DFT-r2SCAN run on SrTiF5 (space group C2/c), neutral Ti vacancy, 28-atom cell finished: mean outward displacement of first-shell atoms from the defect site = 0.389 Å, largest host-atom relaxation distance = 1.810 Å
DFT-r2SCAN run on Mg₃ScZn₈ (space group #156), neutral v_Mg (next to 4 Mg and 12 Zn), 36-atom simulation cell finished: mean outward displacement of first-shell atoms from the defect site = -0.033 Å, largest host-atom relaxation distance = 0.182 Å
r²SCAN+D3(BJ) run on SnHfNb₂S₈ (space group #10), neutral v_S (next to 1 Hf and 2 Nb), 24-atom simulation cell finished: mean outward displacement of first-shell atoms from the defect site = 0.317 Å, largest host-atom relaxation distance = 0.418 Å
DFT-PBEsol run on UBiTe (space group P4/nmm), neutral Te vacancy, 24-atom cell finished: mean outward displacement of first-shell atoms from the defect site = 0.052 Å, largest host-atom relaxation distance = 0.066 Å